First-principles data

DD-PBE0 on HSE06 geometries predicts that the nitrogen-carbon pair (N_C–C_Si) in 3C-SiC [F-43m] (3C polytype, charge 0, spin 1/2, about C3v symmetry, nucleus: Si with 4 C at 1.87 to 1.91 Å, 2.66 Å from the atom with the most spin, mean of 3 alike) has an atomic spin population (Voronoi partitioning) of 0.030 electrons.

PBEsol on HSE06 geometries gives a technetium atom occupying a zirconium lattice site (Tc_Zr) in baddeleyite (ZrO2) (charge 0, spin 3/2, about C1 symmetry, nucleus: Zr with 7 O at 2.05 to 2.26 Å, 3.19 Å from the atom with the most spin) an atomic spin population (Voronoi partitioning) of 0.007 electrons.

HSE06 predicts that substitutional niobium (Nb_C) in C [Fd-3m] (charge -1, spin 1, about Td symmetry, nucleus: Nb with 12 C at 1.90 to 2.59 Å, part of the defect and with the most spin) has an atomic spin population (Voronoi partitioning) of 1.252 electrons, a N_s↑ − N_s↓ in the atom's PAW sphere of 0.014 electrons, a PAW-sphere p spin population of the atom of 0.005 electrons and an integrated d spin density inside the atomic PAW sphere of 1.336 electrons.

HSE06 predicts that the silicon-lanthanum pair (Si_Hf–La_Hf) in o-HfO2 [Pca21] (charge 0, spin 1/2, about C1 symmetry, nucleus: Hf with 7 O at 2.06 to 2.20 Å, 2.14 Å from the atom with the most spin) (remark: a lower, rearranged state exists; the electron may be partly the host's own) has an atomic spin population (Voronoi partitioning) of -0.009 electrons, a PAW-sphere p spin population of the atom of -0.001 electrons and an integrated d spin density inside the atomic PAW sphere of -0.008 electrons.

DD-PBE0 on HSE06 geometries predicts that F on O's site next to La on Zr's site in HfZrO4 [Pc] (polar orthorhombic phase, Hf and Zr in alternate (001) planes, charge +1, spin 1/2, on the O site with 2 Hf and 1 Zr at a mean 2.11 Å, about C1 symmetry, nucleus: Hf with 7 O at 2.02 to 2.27 Å, 4.02 Å from the atom with the most spin) (remark: a lower, rearranged state exists) has an atomic spin population (Voronoi partitioning) of 0.008 electrons.

DD-PBE0 on HSE06 geometries gives the vacancy-boron pair (V_Ga–B_Ga) in GaAs (charge 0, spin 3/2, about Cs symmetry, nucleus: As with 3 Ga at 2.45 to 2.46 Å, 4.33 Å from the atom with the most spin) (remark: the ground state is unsure) an atomic spin population (Voronoi partitioning) of 0.511 electrons.

HSE06 gives a tellurium-vacancy complex (V_Si–Te_Si) in Si (charge 0, spin 1, about C3v symmetry, nucleus: Te with 3 Si at 2.60 Å, part of the defect, 3.53 Å from the atom with the most spin) (remark: the ground state is unsure) an atomic spin population (Voronoi partitioning) of 0.029 electrons, a N_s↑ − N_s↓ in the atom's PAW sphere of -0.003 electrons, a PAW-sphere p spin population of the atom of -0.011 electrons and an integrated d spin density inside the atomic PAW sphere of 0.014 electrons.

HSE06 gives the nitrogen-aluminum pair (N_Ge–Al_Ge) in Ge (at the measured lattice, charge -1, spin 1/2, about Cs symmetry, nucleus: Ge with 4 Ge at 2.45 Å, 4.05 Å from the atom with the most spin, mean of 2 alike) (remark: this charge is never the stable one) an atomic spin population (Voronoi partitioning) of 0.036 electrons, a N_s↑ − N_s↓ in the atom's PAW sphere of 0.004 electrons, a PAW-sphere p spin population of the atom of 0.016 electrons and an integrated d spin density inside the atomic PAW sphere of 0.001 electrons.

PBEsol on HSE06 geometries gives the vacancy-yttrium pair (V_Al–Y_Al) in AlN (charge -2, spin 1/2, about Cs symmetry, nucleus: Y with 4 N at 2.17 to 2.26 Å, part of the defect, 4.51 Å from the atom with the most spin) an atomic spin population (Voronoi partitioning) of 0.003 electrons.

HSE06 gives interstitial vanadium (V, which isn't a vacancy) in zinc-blende SiGe [F-43m] (an ordered alloy, charge +1, spin 2, about Td symmetry, nucleus: Si with 4 Ge at 2.40 Å, 6.06 Å from the atom with the most spin, mean of 12 alike) (remark: the ground state is unsure; a mean over unlike nuclei or directions) an atomic spin population (Voronoi partitioning) of 0.005 electrons and a PAW-sphere p spin population of the atom of 0.002 electrons.

HSE06 gives Si on Al's site next to Si on Al's site in α-Al2O3 [R-3c] (charge +1, spin 1/2, about C1 symmetry, nucleus: Si with 3 O at 1.70 to 1.73 Å, part of the defect and with the most spin) (remark: this charge is never the stable one) an atomic spin population (Voronoi partitioning) of 0.515 electrons, a N_s↑ − N_s↓ in the atom's PAW sphere of 0.244 electrons, a PAW-sphere p spin population of the atom of 0.142 electrons and an integrated d spin density inside the atomic PAW sphere of 0.008 electrons.

HSE06 gives the oxygen-zirconium pair (O_i–Zr_La) in A-La2O3 (charge 0, spin 1/2, about Cs symmetry, nucleus: La with 7 O at 2.33 to 2.91 Å, 5.29 Å from the atom with the most spin) (remark: this charge is never the stable one) an atomic spin population (Voronoi partitioning) of 0.000 electrons.

r2SCAN on HSE06 geometries gives Cd on Ga's site next to Zn on Ga's site in wurtzite GaN [P63mc] (charge 0, spin 1, about C1 symmetry, nucleus: Cd with 4 N at 2.12 to 2.23 Å, part of the defect, 2.17 Å from the atom with the most spin) an atomic spin population (Voronoi partitioning) of 0.063 electrons.

PBEsol on HSE06 geometries gives the potassium-carbon pair (K_i–C_Si) in low quartz (SiO2) (charge 0, spin 1/2, about C1 symmetry, nucleus: Si with 4 O at 1.60 to 1.62 Å, 2.86 Å from the atom with the most spin) an atomic spin population (Voronoi partitioning) of 0.020 electrons.

DD-PBE0 on HSE06 geometries predicts that Nb on Sn's site next to Zn on Sn's site in rutile SnO2 [P42/mnm] (charge +1, spin 1, about C1 symmetry, nucleus: Sn with 6 O at 2.02 to 2.20 Å, 4.93 Å from the atom with the most spin) has an atomic spin population (Voronoi partitioning) of -0.006 electrons.

DD-PBE0 on HSE06 geometries predicts that the magnesium-cadmium pair (Mg_Ga–Cd_Ga) in GaP (charge -1, spin 1/2, about Cs symmetry, nucleus: P with 2 Ga at 2.30 to 2.31 Å, 1 Mg at 2.49 Å and 1 Cd at 2.52 Å, with the most spin) has an atomic spin population (Voronoi partitioning) of 0.281 electrons.

HSE06 predicts that Mn on Hf's site in HfSiO4 [I41/amd] (charge +2, spin 5/2, about Cs symmetry, nucleus: Hf with 8 O at 2.07 to 2.34 Å, 3.37 Å from the atom with the most spin) has an atomic spin population (Voronoi partitioning) of 0.001 electrons.